{"formula": "GaSb (dopant: Be, doping density: 10^18.55/cm³, growth: 700 °C at anion share 0.7)", "xc": "VASP (PBEsol with hybrid band edges)", "log10 of the p-type carrier density in 1/cm³": 18.65, "log10(compensating charge concentration [cm^-3])": 15.51, "μ − μ_sat [eV]": -0.578}
{"formula": "Cs2ZnCl4", "sg": "P2_1/m", "xc": "r2SCAN+rVV10", "volume per atom [Å³ per atom]": 32.2}
{"formula": "cation-first MgZn2CdSe4/Ga3InAs4 interface with Ga3InAs4 under +0.826% strain", "xc": "HSE06 with PBE spin-orbit shift and PBE potential alignment", "remark": "positive if it keeps its carrier in the second material", "valence-band offset ΔEv [eV]": 1.53, "offset between the conduction band minima [eV]": 0.0116}
{"formula": "LaRhIn", "sg": "P-62m", "xc": "r2SCAN", "magnetic moment [μB/atom]": 0.00}
{"formula": "ScAlO3 perovskite", "xc": "DD-RSH-CAM", "theoretical energy band gap [eV]": 8.24}
{"formula": "Na5GdMo4O16", "sg": "I41/a", "case": "interstitial Na", "xc": "r2SCAN", "binding energy Eb of one inserted Na atom [eV]": -0.18, "volume change on inserting one Na atom [Å^3]": 8.0, "intercalation voltage for one added Na atom [V]": -0.18, "ΔM_tot of the cell on adding one Na atom [Bohr magnetons]": 1, "V_onset for Na insertion [V]": -0.18}
{"formula": "Ba2ScIn3O8", "sg": "P2_1/c", "xc": "HSE06", "theoretical energy band gap [eV]": 4.11}
{"formula": "K2SnO3", "sg": "Pnma", "case": "start: r²SCAN", "xc": "G0W0 from r2SCAN", "smallest vertical quasi-particle gap at the G₀W₀ level with an r²SCAN reference [eV]": 4.88, "difference between the direct and fundamental band gaps (G0W0 from r2SCAN) [eV]": 0.00}
{"formula": "SmCoSi2", "sg": "Cmcm", "case": "(131) surface", "xc": "RPBE", "hydrogen adsorption energy calculated with the RPBE functional [eV]": -0.31, "nitrogen adsorption energy calculated with the RPBE functional [eV]": -0.67, "RPBE adsorption energy difference E_ads(H) − E_ads(N) [eV]": 0.37}
{"formula": "c-ZrO2", "expt.": "ZrO2 (monoclinic, P21/c): formation enthalpy = -3.8023 eV/atom (298 K)", "xc": "r2SCAN+rVV10", "formation enthalpy [eV atom⁻¹]": -3.76}
{"formula": "La2NS", "sg": "R-3m", "xc": "r2SCAN", "density [g/cc]": 6.15, "cohesive energy per atom [eV atom⁻¹]": 5.89, "total density of states (TDOS) at EF [per eV per atom]": 0.40}
{"formula": "TlHf2Te4", "sg": "P-3m1", "xc": "r2SCAN+rVV10", "magnetic moment [μB/atom]": 0.00}
{"formula": "Na4Mg3Sb2O10", "sg": "P-1", "xc": "r2SCAN", "magnetic moment [μB/atom]": 0.00}
{"formula": "GaSe (dopant: Zn, doping density: 10^18/cm³, growth: 900 °C at anion share 0.65)", "xc": "VASP (PBEsol with hybrid band edges)", "log10 of the p-type carrier density in 1/cm³": 14.86, "log₁₀(solubility/cm⁻³)": 18.68, "μ − μ_sat [eV]": -0.287}
{"formula": "DyMo2Ga4", "sg": "I4/mmm", "xc": "r2SCAN", "volume per atom [Å³ per atom]": 16.7}
{"formula": "C in Si(001) (strain +2%, Δμ_Bi = −0.48 eV)", "xc": "Our DFT code (r2SCAN)", "surface free energy [J m⁻²]": 0.936, "potential for clearing [eV]": -1.05, "mean surface stress τ [N/m]": -0.623, "distance in Δμ to the closest phase boundary [eV]": 0.38, "E_seg [eV]": -0.00572}